We ran r2SCAN on ErZnIn (P6_3/mmc, #194) and found that its bulk modulus B is 74 GPa. When chalcopyrite BeSiAs2 (I-42d, #122) (temperature: 300, mass of: As, mass: 31.0) is calculated with Boltzmann equation in r2SCAN+rVV10, with As's mass set to 31, the orientation-averaged phonon thermal conductivity at 300 K from the Boltzmann transport equation using r²SCAN and a modified mass for one element is 109.53 W/mK, the maximum directional κL at 300 K from the r2SCAN phonon Boltzmann transport equation with one element's mass modified is 109.81 W/mK, the minimum over directions of the lattice thermal conductivity κl at 300 K from r2SCAN Boltzmann transport with mass substitution on one element is 108.97 W/mK, the κ_lat anisotropy ratio (max/min) at 300 K from the r2SCAN phonon BTE with mass substitution on a single element is 1.01, the κ_lat (avg., isotopically pure, 300 K, r2SCAN-BTE, mass of one element modified) is 111.22 W/mK and the mean phonon Γ/ω at 300 K (r2SCAN BTE, atomic mass of one species altered) is 0.26 %. We ran r2SCAN on PdAg7 (Fm-3m, #225) and found that its formation enthalpy is -0.04 eV atom⁻¹. We ran r2SCAN+rVV10 on Cu2ZnSiSe3S (P1, #1) and found that its cell volume per atom is 20.0 Å³/atom. We ran PBEsol, with HSE06's band energies on Cd3BeS4 (I-42m) and found that its product of the electron mobility and the 3/2 power of the relative DOS effective mass is 32 cm²/(V s) and its electron mobility μn parallel to c (tetragonal, trigonal or hexagonal symmetry) is 300 cm²/(V s). We ran r2SCAN on the (101) facet of La2NiN (Cmcm, #63) (spin-unpolarized) and found that its work function is 2.37 eV. When Li2S (Fm-3m) is calculated with HSE06+D3, the formation enthalpy is -1.57 eV atom⁻¹. Experimentally, it has a formation enthalpy of -445.6 kJ/mol, or -1.5394 eV/atom. We ran r2SCAN on ScMoSi (P4/nmm, #129) and found that its computed band gap is 0.00 eV. We ran r2SCAN on UHf4N5 (R-3m) and found that its modulus of elasticity in shear is 159 GPa and its Young's modulus (Y) is 395 GPa. We ran perturbation theory (r2SCAN) on LiZnInF6 (P321) and found that its optical dielectric constant (AMSET input) is 2.3. We ran Boltzmann equation in the hybrid HSE06, with W's mass set to 88.9 on Y6WO12 (R-3, #148) (temperature: 300, mass of: W, mass: 88.9) and found that its relative coherence contribution to the lattice thermal conductivity at 300 K (BTE, HSE06, mass of one element modified) is 13.09 %, its four-phonon scattering fraction for heat-carrying phonons at 300 K (BTE, HSE06, one element's mass changed) is 9.7 %, its κL-weighted median phonon MFP at 300 K (HSE06 BTE, one element's atomic mass modified) is 38.0 nm, its κL along a at 300 K (HSE06 BTE, one element's mass changed) is 3.63 W/mK, its κph,b (300 K, HSE06 BTE, modified mass for one atomic species) is 3.63 W/mK and its c-axis κL at 300 K (HSE06, phonon BTE, one element's mass modified) is 4.76 W/mK. When ZnC2O4 (P21/c) is calculated with r2SCAN, the bulk modulus B is 55 GPa. We ran r2SCAN, with independent particles on MnCo3Si4 (R3, #146) and found that its film k at 248 nm is 1.97 and its film refractive index at 248 nm is 3.19. We ran r2SCAN on Ga2BiAs (I-42d, #122) and found that its bulk modulus B is 55 GPa. When Mg8In (C2/m, #12) (spin-orbit: if heavy) is calculated with isotropic Eliashberg theory in r2SCAN, the superconducting transition temperature from isotropic Eliashberg theory is 0.0 K. When NbO(AsO4) (P4/n, #85) is calculated with r2SCAN, the bulk modulus B is 59 GPa.